Task: estimate the HISS result for a pair made of a nitrogen self-interstitial and an iron atom occupying a gallium lattice site in wurtzite GaN (space group P63mc, #186) (net spin 4 μB at charge +2 and 3 μB at charge +1) (remark: may be a broken-symmetry spin state; such values missed their lab check).
Answer: E(q = +2, Req of q = +1) − E(q = +2, Req of q = +2) 1.03 eV, SHR in charge state +2, from the geometry of charge state +1 39, 1D effective phonon energy ħΩ, charge +2, +2/+1 CCD 24 meV, E(q = +1, Req of q = +2) − E(q = +1, Req of q = +1) 1.32 eV, SHR in charge state +1, from the geometry of charge state +2 31 and 1D effective phonon energy ħΩ, charge +1, +2/+1 CCD 40 meV